DFT results

Q: What does GGA-PBEsol give for the (100) surface of InGa2P2As (space group Imm2) (6.1 Å film)?
A: The ionization energy is 5.20 eV.

Q: What does LDA give for monoclinic SnGe2SeTe2(010) surface (space group Cm) (10.4 Å thick)?
A: The ionization energy is 4.70 eV.

Task: estimate the HSE06@PBE result for orthorhombic BeCd2SSe2(010) surface (space group Imm2) (12.3 Å thick).
Answer: ionization energy 6.00 eV

Q: What does HSE06@PBE give for orthorhombic MgSiN2(010) surface (16.2 Å thick)?
A: The ionization energy is 6.41 eV.

Q: What does r²SCAN give for rhombohedral ordered Hg0.2Zn0.8Se0.6Te0.4(11-20) surface (space group R3m) (8.3 Å thick)?
A: The ionization energy is 5.55 eV.

Q: What does LDA give for a nanosheet of I-Cu2WS4 (space group I-42m) (3L)?
A: The ionization energy is 5.78 eV.

Task: estimate the r²SCAN result for rhombohedral NaSbSSe(11-20) surface (space group R3m) (10.2 Å thick).
Answer: ionization energy 4.85 eV

Task: estimate the GGA-PBE result for the (100) surface of BaBiO2Cl (space group Cmcm) (8.7 Å film).
Answer: ionization energy 4.54 eV

Q: What does LDA give for monoclinic ordered Sn0.25Si0.75(110) surface (space group C2/m) (11.6 Å thick hydrogen-passivated film)?
A: The ionization energy is 4.91 eV.

Task: estimate the GGA-PBE result for a nanosheet of CdSnCl6.
Answer: ionization energy 7.98 eV

Task: estimate the PW91 result for rocksalt PbSe(001) surface (12.2 Å thick).
Answer: ionization energy 4.41 eV

Q: What does r2SCAN+D4 give for orthorhombic Li2SiO3(110) surface (space group Cmc2_1) (9.2 Å thick)?
A: The ionization energy is 7.14 eV.